Within PBEsol, Cd4SSe3 (space group Cm) is found to have a formation enthalpy of -0.57 eV per atom. Hf2TiSiO8 (space group Cmm2) (-2% biaxial strain in the (100) plane) was studied in PBE, where its cell volume per atom equals 10.7 Å^3/atom. Ni3PdGe2Si2 (space group Pm) was studied in PBEsol, where its formation enthalpy equals -0.47 eV per atom. InScAl2N4 (space group P3m1) (at 3 GPa) was studied in PBE (remark: without LO-TO splitting), where its highest Γ-point phonon frequency equals 752 cm^-1. TiWV2 (space group Fm-3m) was studied in PBEsol, where its C44 equals 48.66 GPa, its νH equals 0.373, its longitudinal sound velocity vl (polycrystalline) equals 5.353 km/s, its polycrystalline transverse sound velocity equals 2.407 km/s and its Debye temperature from elastic constants equals 332.9 K. Within PET-OMAD-S+D3(BJ) (machine-learned potential), vacancy-ordered double perovskite cesium tin(IV) chloride (+2% (001) biaxial strain) is found to have a lowest optical-branch frequency at the BZ center (negative for an imaginary mode) of 48.27 cm^-1. TiO (titanium monoxide) (space group Pm-3m) was studied in PBE, where its theoretical band gap equals 0.00 eV. B1 hafnium monocarbide ([001]–[110] shear strain: +3.38%) was studied in LDA, where its lowest optical-branch frequency at the BZ center (negative for an imaginary mode) equals 444.1 cm^-1. Al2FeLa3O9 (space group P4/mmm) was studied in revPBE (remark: doubtful: the k-mesh, or the interpolation on it, may be too coarse), where its magnetization M equals 0.17 μB/atom. GeSi3C3Sn (space group P3m1) (-1.6% uniaxial strain along [11-20]) was studied in GFN1-xTB (tight binding), where its cell volume per atom equals 14.2 Å^3/atom. Within rigid-ion Morse (force field), Mg2GeSiO6 (space group R3) (-0.5% biaxial strain in the (0001) plane) is found to have a cell volume per atom of 9.5 Å^3/atom. Within PET-OMat-S (machine-learned potential), ZrHfSe4 (space group Cmmm) is found to have a cell volume per atom of 26.7 Å^3/atom.